* rhombohedral ScYO3 [R3c, #161]: DFT-r2SCAN (remark: doubtful: it includes the strain energy of another functional's geometry) formation enthalpy -3.88 eV/atom
* monoclinic PbCdSe2 [Cm, #8]: r2SCAN+rVV10 formation enthalpy -0.52 eV/atom
* tetragonal Ga4AlAs5 [I-4m2, #119]: MACE-MPA-0+D3(BJ) (machine-learned potential) formation enthalpy -0.34 eV/atom
* monoclinic Zr4S5Se3 [Pm, #6]: DFT-r2SCAN (remark: doubtful: it includes the strain energy of another functional's geometry) formation enthalpy -1.71 eV/atom
* Cd3ZnSe4 [Cmmm]: PET-OMat-S (machine-learned potential) formation enthalpy -0.46 eV/atom
* trigonal Mo2SSe3 [P-3m1, #164], ordering with P-3m1 symmetry, 20% of pairs unlike: PBE+D3(BJ) formation enthalpy -0.76 eV/atom
* tetragonal Na2ClF [P4/mmm, #123]: DFT (LDA) formation enthalpy -2.28 eV/atom
* rhombohedral Ga2AlAs3 [R3, #146]: PET-OMat-S (machine-learned potential) formation enthalpy -0.38 eV/atom
* Ba2LaSbO6 [C2/m]: DFT-PBEsol (remark: doubtful: it includes the strain energy of another functional's geometry) formation enthalpy -2.74 eV/atom
* monoclinic TaNbMoSi6 [P2, #3]: DFT-PBE formation enthalpy -0.49 eV/atom
* orthorhombic Cu4Mn4PAs3 [Amm2, #38]: DFT-PBEsol (remark: not the ground state) formation enthalpy -0.05 eV/atom
* monoclinic Bi4O3S3 [C2, #5]: MACE-MPA-0+D3(BJ) (machine-learned potential) formation enthalpy -0.89 eV/atom